Computed values

Compound, Symmetry, Functional, Result
KAlSiS₄, I222, PBE-1/2, Eg (PBE-1/2) 4.53 eV
Sr₂Ca₅N₁₀, C2/m, r2SCAN, E_f -0.69 eV atom⁻¹